formula	case	functional	remark	initial-state Zn 1s core-level binding energy shift relative to the Zn average in the defect-free film [eV]	Zn 1s BE shift (initial state only, same atom, defective minus pristine) [eV]
amorphous In-Zn-O with In:Zn = 5:1	Zn atom (bonded to 5 O; 3.37 Å from the defect) at interstitial H (charge -1; as H on metal; nearest metals In at 1.9 Å, In at 1.9 Å, In at 3.1 Å, In at 3.3 Å and Zn at 3.4 Å)	DFT (r2SCAN)	not checked against measurements; a learned potential made the glass; usually not the lowest form at this charge; without the cell's charged background, about 0.2 eV higher per unit of positive charge; with the core hole its sign may differ	0.27	-0.03
amorphous InGaZnO4 quenched at 3 K/ps	Zn atom (with a share of the trapped electrons; neighbours O at 1.98, 2.06 and 2.13 Å; nearest metal Ga at 2.44 Å; 1.72 Å from the defect) at an O vacancy holding one H (charge -1; as H on metal; the missing O was bonded to 2 Ga and 2 Zn; nearest metals Ga at 1.6 Å, Zn at 1.7 Å, Zn at 2.0 Å, Ga at 2.5 Å and Zn at 3.4 Å)	DFT (r2SCAN)	not checked against measurements; a learned potential made the glass; it may ionize in a larger cell; metals trap two of the electrons, and in HSE06 such forms are almost never as stable as charge +1; without the cell's charged background, about 0.2 eV higher per unit of positive charge; with the core hole its sign may differ	0.56	0.29
amorphous Ga-Zn-O with Ga:Zn = 1:2	Zn atom (bonded to 5 O; to 4 O without the defect; 3.94 Å from the defect) at an O vacancy (charge +2; the missing O was bonded to 1 Ga and 2 Zn; nearest metals Zn at 2.4 Å, Ga at 2.4 Å, Zn at 3.0 Å, Zn at 3.2 Å and Zn at 3.5 Å)	DFT (r2SCAN)	not checked against measurements; a learned potential made the glass; without the cell's charged background, about 0.2 eV higher per unit of positive charge; with the core hole its sign may differ	0.23	-0.24
amorphous Ga-Zn-O with Ga:Zn = 1:5	Zn atom (bonded to 4 O; 2.95 Å from the defect) at an O vacancy holding one H (charge -1; as H on metal; the missing O was bonded to 1 Ga and 2 Zn; nearest metals Ga at 1.5 Å, Zn at 1.5 Å, Zn at 1.9 Å, Zn at 3.1 Å and Zn at 3.2 Å)	DFT (r2SCAN)	not checked against measurements; a learned potential made the glass; it may ionize in a larger cell; metals trap two of the electrons, and in HSE06 such forms are almost never as stable as charge +1; without the cell's charged background, about 0.2 eV higher per unit of positive charge; with the core hole its sign may differ	0.08	-0.12
amorphous In-Ga-Zn oxide (In:Ga:Zn = 5:1:6)	Zn atom (bonded to 4 O; 2.89 Å from the defect) at an O vacancy with one H 2.5 Å away (charge -1; as H on metal; the missing O was bonded to 3 In; the metals nearest to the vacant site are In at 1.9 Å, In at 2.2 Å, In at 2.4 Å, In at 2.5 Å and Ga at 3.6 Å)	DFT (r2SCAN)	not checked against measurements; a learned potential made the glass; it may ionize in a larger cell; metals trap two of the electrons, and in HSE06 such forms are almost never as stable as charge +1; includes a lasting rearrangement of the glass; without the cell's charged background, about 0.2 eV higher per unit of positive charge; with the core hole its sign may differ	-0.31	0.23
amorphous oxide with a metal composition of In:Ga:Zn = 1:1:4	Zn atom (bonded to 4 O; 2.86 Å from the defect) at an O vacancy with one H 4.2 Å away (charge -1; as H on metal; the missing O was bonded to 4 Zn; the metals nearest to the vacant site are Zn at 1.5 Å, Zn at 1.7 Å, In at 2.1 Å, Zn at 2.7 Å and Zn at 3.3 Å)	DFT (r2SCAN)	not checked against measurements; a learned potential made the glass; it may ionize in a larger cell; metals trap two of the electrons, and in HSE06 such forms are almost never as stable as charge +1; without the cell's charged background, about 0.2 eV higher per unit of positive charge; with the core hole its sign may differ	-0.09	-0.02
amorphous In-Zn-O with In:Zn = 1:3	Zn atom (bonded to 4 O; 3.79 Å from the defect) at an O vacancy (charge +2; the missing O was bonded to 4 Zn; nearest metals Zn at 2.2 Å, Zn at 2.4 Å, Zn at 2.5 Å, Zn at 2.8 Å and Zn at 3.5 Å)	DFT (r2SCAN)	not checked against measurements; a learned potential made the glass; without the cell's charged background, about 0.2 eV higher per unit of positive charge; with the core hole its sign may differ	-0.32	0.00
amorphous Ga-Zn-O with Ga:Zn = 2:1	Zn atom (bonded to 4 O; 3.18 Å from the defect) at interstitial H (charge -1; as H on metal; nearest metals Zn at 1.6 Å, Ga at 1.8 Å, Ga at 2.9 Å, Zn at 3.1 Å and Zn at 3.2 Å)	DFT (r2SCAN)	not checked against measurements; a learned potential made the glass; usually not the lowest form at this charge; without the cell's charged background, about 0.2 eV higher per unit of positive charge; with the core hole its sign may differ	-0.37	-0.10
amorphous In-Zn-O with In:Zn = 1:5	Zn atom (bonded to 4 O; 3.48 Å from the defect) at an O vacancy (charge 0; the missing O was bonded to 4 Zn; nearest metals Zn at 1.7 Å, Zn at 1.8 Å, Zn at 1.9 Å, Zn at 2.1 Å and Zn at 3.2 Å)	DFT (r2SCAN)	not checked against measurements; a learned potential made the glass; it may ionize in a larger cell; with the core hole its sign may differ	-0.14	0.02
amorphous Ga-Zn oxide (Ga:Zn = 1:1)	Zn atom (bonded to 3 O and 1 H; to 4 O without the defect; 1.73 Å from the defect) at an O vacancy with one H 2.2 Å away (charge -1; as H on metal; the missing O was bonded to 1 Ga and 3 Zn; the metals nearest to the vacant site are Ga at 1.5 Å, Zn at 1.7 Å, Zn at 1.8 Å, Zn at 2.0 Å and Ga at 3.3 Å)	DFT (r2SCAN)	not checked against measurements; a learned potential made the glass; metals trap two of the electrons; without the cell's charged background, about 0.2 eV higher per unit of positive charge; with the core hole its sign may differ	0.40	0.73
amorphous In-Zn oxide (In:Zn = 1:2)	Zn atom (bonded to 4 O; 3.22 Å from the defect) at an O vacancy (charge +2; the missing O was bonded to 3 In and 1 Zn; nearest metals In at 2.2 Å, Zn at 2.2 Å, In at 2.5 Å, In at 2.5 Å and Zn at 3.2 Å)	DFT (r2SCAN)	not checked against measurements; a learned potential made the glass; includes a lasting rearrangement of the glass; without the cell's charged background, about 0.2 eV higher per unit of positive charge; with the core hole its sign may differ	0.07	-0.05